First-principles data

1. α-cristobalite SiO₂(101) slab with single (Q3) silanols at a coverage of 4.9 nm⁻², surface O atom (bonded to H, and to C of the adsorbate; accepting an H bond from O, donating an H bond to O; 1.2 Å above the adsorbate-free surface's top heavy atom) beside reacted MeCHO (turned into C2H5O2 (with OH from the slab, on Si)), coverage 0.61 per nm²: r2SCAN on r2SCAN+rVV10 geometries (remark: other products may be lower) Bader atomic charge q(O) in the electronic ground state -1.23 e, Bader charge on core-ionised O, counting the hole's positive charge -0.73 e
2. monoclinic HfO2 [P21/c], F on O's site next to interstitial H, charge 0, on the O site with 3 Hf at 2.04 to 2.14 Å: r2SCAN O Bader charge (mean of 2 atoms, 2.9 Å from defect centre) -1.31 e, O Bader charge (one atom, 3.0 Å from the defect center) -1.30 e, Hf Bader charge (one atom, 3.0 Å from the defect center) 2.61 e, Hf Bader charge (one atom, 3.1 Å from the defect center) 2.65 e, O Bader charge (one atom, 3.2 Å from the defect center) -1.34 e, O Bader charge (one atom, 3.4 Å from the defect center) -1.29 e
3. clean α-Al₂O₃(0001) slab, surface O atom (bonded to H and 3 Al; donating an H bond to O; 0.1 Å below the adsorbate-free surface's top heavy atom) beside reacted CF3COOH (split into C2F3O2 (on Al) and H (on O)), coverage 0.73 per nm²: r2SCAN on r2SCAN+rVV10 geometries (remark: other products may be lower) Bader atomic charge q(O) in the electronic ground state -1.58 e, Bader charge on core-ionised O, counting the hole's positive charge -0.95 e